First-principles data

| compound | symmetry | functional | average interband contribution to Im(ε) in the 800–2500 nm range |
|---|---|---|---|
| intermetallic MgHfAuZn | F-43m | r2SCAN meta-GGA | 25 |
| PrPt | Cmcm | r2SCAN meta-GGA | 17 |
| Sc2ZrSe | Cmcm | r2SCAN meta-GGA | 22 |
| PtCuAu3 | C2/c | r2SCAN meta-GGA | 24 |
| intermetallic Mg2TiGa | P4/mmm | r2SCAN meta-GGA | 26 |
| UAsS | P4/nmm | r2SCAN meta-GGA | 23 |
| intermetallic Ag5ZnSn | P4/mmm | r2SCAN meta-GGA | 27 |
| intermetallic Ca4MgAg5 | P4/mmm | r2SCAN meta-GGA | 13 |
| titanium chromium carbide (TiCrC) | P-62m | r2SCAN meta-GGA | 25 |
| intermetallic V3Cr2Ni | P4/mmm | r2SCAN meta-GGA | 39 |
| scandium aluminum nitride (Sc4AlN3) | P63/mmc | r2SCAN meta-GGA | 17 |
| h-ZrRuP | P-62m | r2SCAN meta-GGA | 30 |